Calculated properties

Within PBEsol, a (111)-oriented surface of rock-salt SnP is found to have a surface energy of 0.59 J/m2.
Within r2SCAN, a (110)-oriented surface of Pd$_{2}$InSn [Fm$\bar{3}$m] is found to have a work function of 4.50 eV.
Within r2SCAN, tetragonal SrMoO$_{4}$ is found to have a density of 4.69 g/cm³, an energy above competing phases of -256 meV/atom and a cohesive energy of 5.90 eV/atom. In experiments on it, the density is 4.662 g/cm³ (scheelite).
Within r2SCAN, BaPd$_{4}$Sb$_{4}$ [Cmc2$_{1}$] (spin polarization neglected) is found to have a density of 8.11 g/cm³, a cohesive energy of 3.73 eV/atom and a states at Fermi level of 0.463 per eV per atom.
Cu$_{2}$In$_{3}$Sn [Pn$\bar{3}$m] was studied in r2SCAN, from the Fermi surface, where its mean plasma frequency equals 7.32 eV.
CdInPS [R3m] (spin polarization neglected) was studied in HSE06, where its energy of formation equals -0.54 eV/atom.
Within r2SCAN, YCuTe2 [P3m1] is found to have a bulk modulus of 54 GPa.
BaNbO$_{2}$N [P4mm] was studied in r2SCANh, where its calculated least direct gap equals 2.96 eV and its density equals 6.29 g/cm³.
Within r2SCAN, YCrWO6 [P312] (remark: the magnetic order is undecided) is found to have a net moment of 0.00 μB/atom.
Within r2SCAN, Ba$_{2}$SrOs$_{3}$Ir$_{3}$B$_{6}$ [Cmme] is found to have a shear modulus of 55 GPa and a Young's modulus of 140 GPa.
Within r2SCAN, ZnScGaS$_{4}$ [I$\bar{4}$] is found to have a density of 3.21 g/cm³, an energy above competing phases of 150 meV/atom and a cohesive energy of 4.10 eV/atom.
Within r2SCAN, the (010) surface of Pd5Au2O8 [P21/c] is found to have a surface energy of 1.27 J/m2.
Within r2SCAN, Ba$_{2}$Mg$_{3}$F$_{10}$ [C2/m] is found to have a bulk modulus of 77 GPa.
Ga$_{5}$As$_{5}$H$_{5}$I$_{2}$BrCl$_{2}$ [Pmn2$_{1}$] was studied in HSE06+D3, where its volume equals 22.2 Å³/atom.
Ag$_{2}$Hg$_{2}$InAsSe$_{6}$ [Cm] was studied in BEEF-vdW, where its density equals 5.99 g/cm³ and its energy above competing phases equals 36 meV/atom.
Y$_{6}$Cu$_{11}$O$_{24}$ [P$\bar{1}$] was studied in r2SCAN+U, where its shear modulus equals 66 GPa and its Young's modulus equals 174 GPa.